Simulation summary

Calculations on a Pb-on-Sb substitution in Ti4AuSbN2 (P-6m2) (1 out of 4) with r²SCAN yield a lattice constant a of 3.124 Å, a lattice constant c of 13.24 Å, a mean distance from the doped site to its 12 nearest neighbours of 3.020 Å and a change in volume per atom of 0.524 %.
With r²SCAN, we obtain for the HfSn2GeO8 (010) surface (Immm) (d_slab = 10.0 Å) a surface energy of 1.24 J/m².